First-principles data

We ran PBEsol on HSE06 geometries on an Al vacancy complexed with a F atom occupying an O lattice site in α-Al₂O₃ (R3̄c) (charge -1, spin 1/2, about C1 symmetry, nucleus: Al with 6 O at 1.85 to 1.97 Å, 4.01 Å from the atom with the most spin) and found that its quadrupole coupling constant CQ(²⁷Al) is 2.28 MHz and its integrated spin magnetization in the atom's Voronoi volume is 0.006 electrons.